DFT results

rMS-RPBEl gives vanadium substituting for tantalum (12-fold site) in Ta3B2 in P4/mbm (1/18 substitution) a DOS within ~0.4 eV of EF of 0.287 states/eV per atom.
GGA-PBEsol gives vanadium substituting for titanium in GaIr2Ti in P4/mmm (1/8 substitution) a DOS within ~0.4 eV of EF of 0.593 states/eV per atom, a spin polarisation in the vicinity of the Fermi level of 16.85 %, a net spin magnetisation per cell of 1.429 μB and a maximum atom-resolved spin moment of 1.164 μB.
optB86b-vdW gives Ni2WTiSi2 in P2_1/m a DOS within ~0.4 eV of EF of 0.626 states/eV per atom.
HSE06+D3(BJ) predicts that Ge substituting for Ta (site 1 of 2) in 4Hb-TaS2 in P63/mmc (1 in 12) has a DOS within ~0.4 eV of EF of 0.385 states/eV per atom.
r²SCAN gives Mg substituting for Ni in FeNi2O4 in Fd-3m (25% Mg) (remark: doubtful: two programs disagree under PBEsol) a DOS within ~0.4 eV of EF of 0.350 states/eV per atom, a net spin magnetisation per cell of 14 μB and a maximum atom-resolved spin moment of 3.960 μB.
GGA-PBEsol predicts that CdAl5Mn in Ama2 has a DOS within ~0.4 eV of EF of 0.509 states/eV per atom and an enthalpy of mixing ΔH_mix from the Cmcm end members MnAl6 and MnCd6 of 73.14 meV/atom.
r²SCAN predicts that V6IrRh3 in Amm2 has a DOS within ~0.4 eV of EF of 1.009 states/eV per atom and an enthalpy of mixing ΔH_mix from the I4/mmm end members V3Rh2 and V3Ir2 of -3.358 meV/atom.
GGA-PBEsol gives silver substituting for copper (site 3 of 3) in Cu6Pd in R-3m (1/24 substitution) a DOS within ~0.4 eV of EF of 0.303 states/eV per atom.
GGA-PBEsol gives BaPdGeSi2 in I4mm a DOS within ~0.4 eV of EF of 0.329 states/eV per atom.
vdW-DF3-opt1 predicts that WNbS2Se2 in Cm has a DOS within ~0.4 eV of EF of 0.446 states/eV per atom.
GGA-PBEsol predicts that P substituting for S (site 2 of 2) in Y4AlS3 in Cmmm (1 in 12) has a DOS within ~0.4 eV of EF of 0.373 states/eV per atom.
GGA-PBEsol predicts that gold substituting for ruthenium in RuTi2 in P4/mmm (1/8 substitution) has a DOS within ~0.4 eV of EF of 0.895 states/eV per atom.
GGA-PBEsol gives W substituting for Sn in A15 Mo3Sn in Pm-3n (1 in 8) a DOS within ~0.4 eV of EF of 0.661 states/eV per atom.
HSE gives Ga4Pt3RuY2 in P-4m2 a DOS within ~0.4 eV of EF of 0.392 states/eV per atom.
HSE gives selenium substituting for oxygen in Ti6O in P-31c (1/6 substitution) a DOS within ~0.4 eV of EF of 0.485 states/eV per atom.
HSE predicts that Nb5Ta2TiC4 in P3m1 has a DOS within ~0.4 eV of EF of 0.339 states/eV per atom.
HISS predicts that cadmium substituting for iridium in Al3Ir in P6_3/mmc (5.56% Cd substitution) (remark: doubtful: the cells may differ in a second way, such as a distortion that only some of them made, so their differences needn't come from the stated change) has a DOS within ~0.4 eV of EF of 0.114 states/eV per atom.
GGA-PBEsol predicts that RuMoNb2 in Fm-3m has a DOS within ~0.4 eV of EF of 0.533 states/eV per atom.
HSE predicts that neutral scandium on the gallium site in Ga2Sc6O in Fm-3m (supercell size: 36 atoms) has a DOS within ~0.4 eV of EF of 0.734 states/eV per atom.
r²SCAN gives tin substituting for magnesium in Mg2BaGe2 in I4/mmm (1/10 substitution) a DOS within ~0.4 eV of EF of 0.349 states/eV per atom.
HSE gives Rh3IrY2Ge4 in P-4m2 a DOS within ~0.4 eV of EF of 0.312 states/eV per atom.
HSE predicts that copper substituting for palladium in A15 PdTi3 (1/8 substitution) has a DOS within ~0.4 eV of EF of 0.844 states/eV per atom.
GGA-PBEsol predicts that neutral interstitial hydrogen in Ni in R-3m (supercell size: 27 atoms) (remark: doubtful: it relaxed to a cell whose proportions differ from the given one's by over 8%) has a DOS within ~0.4 eV of EF of 1.525 states/eV per atom, a spin polarisation in the vicinity of the Fermi level of -66.69 %, a net spin magnetisation per cell of 16.51 μB and a maximum atom-resolved spin moment of 0.668 μB.
GGA-PBEsol predicts that CaAg2In5 in Immm has a DOS within ~0.4 eV of EF of 0.318 states/eV per atom.